DFT results

LiZn3 (0001) (space group P6_3/mmc, #194), 8.6 Å slab; r2SCAN+D4; theoretical energy band gap: 0.00 eV
PbCdSnTe3 (11-20) (space group P3m1, #156), 8.8 Å slab; PBEsol; theoretical energy band gap: 0.43 eV
ZrVP (001) (space group Pnma, #62), 11.7 Å slab; PBEsol; theoretical energy band gap: 0.00 eV
C (carbon) (space group Fmmm, #69), sheet, 2 layers thick; r2SCAN; theoretical energy band gap: 0.00 eV [observed: C (graphene, P6/mmm): band gap = 0.26 eV (film, epitaxial monolayer on SiC, substrate-induced gap)]
BaAg2TiS4 (010) (space group I222, #23), 10.5 Å slab; HSE06; theoretical energy band gap: 1.75 eV
AlGaPAs (010) (space group Pmc2_1, #26), 6.8 Å slab; MS2; theoretical energy band gap: 1.44 eV
ordered Ca0.25Sr0.75 (111) (space group Pm-3m, #221), 10.2 Å slab; PBE; theoretical energy band gap: 0.00 eV
HfZrSi2O8 (space group C222); LDA; theoretical energy band gap: 3.53 eV
MgZnGeSiN4 (space group P1, #1); PBE; theoretical energy band gap: 2.79 eV
CsRbClBr (space group P4/mmm, #123); HSE06@PBE; theoretical energy band gap: 5.46 eV
Al5P2As3 (space group Cm), (010) surface, 7.9 Å film; PBEsol; theoretical energy band gap: 1.14 eV
ordered Sn0.5Si0.5O2 (space group Cmmm, #65); PBE; theoretical energy band gap: 1.80 eV
rutile tin dioxide; HSE06@PBE; theoretical energy band gap: 2.47 eV [observed: band gap = 3.7 eV (n-type)]
perovskite lanthanum rhodate (001), 10.9 Å slab; PBEsol (remark: doubtful: the gap is so narrow that the bands may be crossed or inverted); theoretical energy band gap: 0.05 eV [observed: bulk LaRhO3 (Pnma): band gap = 1.35 eV]
ScTaFeCo (110) (space group P4mm, #99), 8.7 Å slab; LDA; theoretical energy band gap: 0.00 eV
AlBN2, (11-20) film, approximately 7 Å thick, with As on the outermost N sites; HSE06@PBE; theoretical energy band gap: 2.42 eV
MoPtNi (100) (space group Imm2, #44), 6.7 Å slab; PBE; theoretical energy band gap: 0.00 eV
InAl2P3 (space group P3m1); HSE06@PBE; theoretical energy band gap: 2.01 eV
B2 ScRh (110), 6.8 Å slab; HSE06; theoretical energy band gap: 0.00 eV [observed: bulk ScRh (CsCl type, Pm-3m): band gap = 0 eV (a metal, no gap)]
Cd2ZnS2Se (space group I-4m2), (100) surface, 6.1 Å film; PBEsol; theoretical energy band gap: 1.54 eV
La2Zn6Pb3Si (space group P-6m2); revTPSS; theoretical energy band gap: 0.00 eV
InAlO3 (100) (space group C2/m, #12), 18.9 Å slab; PBEsol; theoretical energy band gap: 2.51 eV
PtNi2, (110) film, approximately 8 Å thick, {100} in cubic notation, with iron replacing the outermost platinum; LDA; theoretical energy band gap: 0.00 eV
Sr2AlTaO6 (strontium aluminum tantalate) (space group P4/mmm, #123); PBE0@PBE; theoretical energy band gap: 3.65 eV